DFT results

At the hybrid DFT (HSE06) level, an O vacancy near the interface of Al2O3 on In-terminated InP(001) (0.1 Å into the amorphous Al2O3 from interface 1, the upper cation-terminated (001) face of InP against Al2O3) (remark: one site in one model; includes a wider rearrangement of the stack; a lower structure may be missing; this method missed its lab check) shows a (+2/0) charge transition level above the VBM of InP of 0.40 eV.
According to DFT (r2SCAN), an O vacancy near the interface of HfO2 on In-terminated InP(001) (3.3 Å into the amorphous HfO2 from interface 1, the upper cation-terminated (001) face of InP against HfO2, at a site bonded to 4 Hf) (remark: one site in one model; one charge is only metastable; the same calculation in HSE06 missed its lab check) has a (+1/0) charge transition level above the VBM of InP of 1.71 eV.